* CaSO4 (F-43m), +1% uniaxial strain along [001], other dimensions held: PBEsol mean distance to the nearest neighbour 1.598 Å, shortest distance from S to its first shell of neighbours 1.479 Å, longest distance from S to its first shell of neighbours 1.479 Å
* InScYN3 (P3m1), -3% uniaxial strain along [0001], other dimensions held: PBEsol mean distance to the nearest neighbour 2.285 Å, shortest distance from Sc to its first shell of neighbours 2.231 Å, longest distance from Sc to its first shell of neighbours 2.296 Å
* BiF3 (P6_3/mmc): PBEsol (remark: doubtful) mean distance to the nearest neighbour 2.347 Å, shortest distance from Bi to another atom 2.347 Å
* Al2BiTiO6 (R3), +1.5% shear strain between [11-20] and [1-100]: PBEsol mean distance to the nearest neighbour 1.936 Å, shortest distance from Bi to its first shell of neighbours 2.275 Å, longest distance from Bi to its first shell of neighbours 2.534 Å
* MoSeTe (P63mc), +1.5% biaxial strain in the (0001) plane, other dimensions held: rev-vdW-DF2 mean distance to the nearest neighbour 2.623 Å, shortest distance from Se to its first shell of neighbours 2.566 Å, longest distance from Se to its first shell of neighbours 2.566 Å
* GdYGe2 (Amm2), +1% biaxial strain in the (100) plane, other dimensions held: PBEsol mean distance to the nearest neighbour 2.818 Å, shortest distance from Gd to its first shell of neighbours 2.976 Å, longest distance from Gd to its first shell of neighbours 3.228 Å
* ZnSe (P6_3mc), on the lattice of ZnS: r2SCAN mean distance to the nearest neighbour 2.333 Å, mean distance from the Se site to its 4 nearest neighbours 2.335 Å
* θ-Ga2Cu (P4/mmm), -2.25% biaxial strain in the (001) plane, other dimensions held: PBEsol mean distance to the nearest neighbour 2.478 Å, shortest distance from Ga to its first shell of neighbours 2.447 Å, longest distance from Ga to its first shell of neighbours 2.746 Å
* α-GeTe, +1.5% biaxial strain in the (0001) plane, other dimensions held: PBEsol mean distance to the nearest neighbour 2.849 Å, shortest distance from Ge to its first shell of neighbours 2.849 Å, longest distance from Ge to its first shell of neighbours 3.169 Å
* Bi2O2Te (I4/mmm), on the lattice of Bi2O2Se: LDA mean distance to the nearest neighbour 2.476 Å, mean distance from the Te site to its 20 nearest neighbours 3.499 Å
* GeIn2STe3, free-standing 2D crystal: LDA mean distance to the nearest neighbour 2.760 Å, height between the outermost atoms 9.945 Å, lattice constant a 4.022 Å, mean distance from the In site to its first shell of neighbours 2.828 Å
* AlNa3CSe (Ima2), +2% biaxial strain in the (001) plane, other dimensions held: PBEsol mean distance to the nearest neighbour 2.443 Å, shortest distance from Se to its first shell of neighbours 2.720 Å, longest distance from Se to its first shell of neighbours 3.270 Å
* CsNbO3 (Amm2): r2SCAN (remark: doubtful) mean distance to the nearest neighbour 2.074 Å
* palmierite-type Nb2Ba3O8 (R-3m), +3.6% shear strain between [0001] and [1-100]: PBEsol mean distance to the nearest neighbour 2.025 Å, shortest distance from O to its first shell of neighbours 1.835 Å, longest distance from O to its first shell of neighbours 1.852 Å
* HfGeO4 (R-3m), on the lattice of HfZrO4: r2SCAN mean distance to the nearest neighbour 2.160 Å, mean distance from the Ge site to its 8 nearest neighbours 2.163 Å
* CuO, free-standing 2D crystal: LDA mean distance to the nearest neighbour 1.912 Å, height between the outermost atoms 2.672 Å, lattice constant a 2.704 Å, mean distance from the Cu site to its 5 nearest neighbours 2.062 Å
* SnTe, sheet: PBEsol mean distance to the nearest neighbour 2.879 Å, height between the outermost atoms 3.128 Å, lattice constant a 4.466 Å, mean distance from the Te site to its 5 nearest neighbours 3.110 Å
* CuCoTa (Cmcm), +3% shear strain between [001] and [010]: PBEsol mean distance to the nearest neighbour 2.473 Å, shortest distance from Cu to its first shell of neighbours 2.324 Å, longest distance from Cu to its first shell of neighbours 2.403 Å
* InGa3Al2N6 (P3m1), +2.4% biaxial strain in the (0001) plane, other dimensions held: PBE mean distance to the nearest neighbour 1.976 Å, shortest distance from N to its first shell of neighbours 1.914 Å, longest distance from N to its first shell of neighbours 2.230 Å
* CuGaO2 (P63/mmc), on the lattice of CuAlO2: PBEsol mean distance to the nearest neighbour 1.835 Å, mean distance from the Ga site to its 6 nearest neighbours 1.936 Å
* B2PN, free-standing 2D crystal, +1.6% uniaxial strain along a shortest lattice vector, other dimensions held: PBE mean distance to the nearest neighbour 1.574 Å, height between the outermost atoms 0.000 Å, shortest distance from N to its first shell of neighbours 1.460 Å, longest distance from N to its first shell of neighbours 1.577 Å
* Y2GeO5 (C2/c), +2.4% biaxial strain in the (100) plane, other dimensions held: PBEsol mean distance to the nearest neighbour 1.934 Å, shortest distance from Y to its first shell of neighbours 2.213 Å, longest distance from Y to its first shell of neighbours 2.786 Å
* SnHfPb2O6 (Pmm2), +3.6% biaxial strain in the (001) plane, other dimensions held: PBEsol mean distance to the nearest neighbour 2.165 Å, shortest distance from O to its first shell of neighbours 1.997 Å, longest distance from O to its first shell of neighbours 2.158 Å
* SrCN2 (R-3m), on the lattice of CaCN2: r2SCAN mean distance to the nearest neighbour 1.531 Å, mean distance from the Sr site to its 6 nearest neighbours 2.471 Å